r2SCAN-L run on MoC (Cmcm), at 8 GPa finished: mean density of states in a window of roughly ±0.2 eV centred on EF = 0.492 states/eV per atom, mean Fermi velocity ⟨vF⟩ = 5.758 10⁵ m/s
HSE06 run on tetragonal Ag3 Au1 (I4/mmm), -3% biaxial strain in (001), no Poisson relaxation finished: mean density of states in a window of roughly ±0.2 eV centred on EF = 0.214 states/eV per atom, mean Fermi velocity ⟨vF⟩ = 15.40 10⁵ m/s, strain energy per atom = 23.86 meV atom⁻¹, mean biaxial stress (tension positive) = -7.896 GPa
r2SCAN+rVV10 run on cubic Ag1 N1 Ni3 (Pm-3m), +1.5% biaxial strain parallel to (001) finished: mean density of states in a window of roughly ±0.2 eV centred on EF = 0.715 states/eV per atom, near-EF spin polarization = -53.16 %, max. atomic spin moment ms = 0.409 μ_B
r2SCAN+rVV10 run on tetragonal Ru1 Ta3 W2 (P4/mmm) finished: mean density of states in a window of roughly ±0.2 eV centred on EF = 0.483 states/eV per atom
r2SCAN+SOC run on monoclinic As1 Cu3 Se2 Te2 (C2) finished: mean density of states in a window of roughly ±0.2 eV centred on EF = 0.280 states/eV per atom
optB86b-vdW run on rhombohedral ordered Sn0.5Ge0.125Si0.375 (R3m) (remark: doubtful) finished: mean density of states in a window of roughly ±0.2 eV centred on EF = 0.211 states/eV per atom
HSE03 run on NiAu8 (I4/mmm) finished: mean density of states in a window of roughly ±0.2 eV centred on EF = 0.289 states/eV per atom
r2SCAN+rVV10 run on rhombohedral Al1 Cu1 Sr2 (R3m) finished: mean density of states in a window of roughly ±0.2 eV centred on EF = 0.867 states/eV per atom, mean Fermi velocity ⟨vF⟩ = 3.467 10⁵ m/s
PBEsol run on W5Mo4 (I4/mmm), at 2.5 GPa finished: mean density of states in a window of roughly ±0.2 eV centred on EF = 0.513 states/eV per atom
r2SCAN run on orthorhombic Hf2 N3 Nb2 (Imm2) finished: mean density of states in a window of roughly ±0.2 eV centred on EF = 0.388 states/eV per atom
PBEsol run on B11 TiAg (P4/nmm), +2.4% uniaxial strain along [110] finished: mean density of states in a window of roughly ±0.2 eV centred on EF = 0.429 states/eV per atom, mean Fermi velocity ⟨vF⟩ = 3.929 10⁵ m/s, strain energy per atom = 2.291 meV atom⁻¹, uniaxial tensile stress (negative in compression) = 1.817 GPa
r2SCAN+SOC run on rhombohedral Ag1 B1 Zn2 (R3m) finished: mean density of states in a window of roughly ±0.2 eV centred on EF = 0.209 states/eV per atom, mean Fermi velocity ⟨vF⟩ = 9.570 10⁵ m/s
r2SCAN+SOC run on ZrTiAg (P4/nmm) finished: mean density of states in a window of roughly ±0.2 eV centred on EF = 0.616 states/eV per atom
HSE06 run on hexagonal La2 P2 Pd1 Pt1 (P-6m2) finished: mean density of states in a window of roughly ±0.2 eV centred on EF = 0.198 states/eV per atom
r2SCAN-L run on Mg7Ga (Fm-3m) finished: mean density of states in a window of roughly ±0.2 eV centred on EF = 0.421 states/eV per atom
r2SCAN run on Ti3Sn (Pm-3n) finished: mean density of states in a window of roughly ±0.2 eV centred on EF = 1.589 states/eV per atom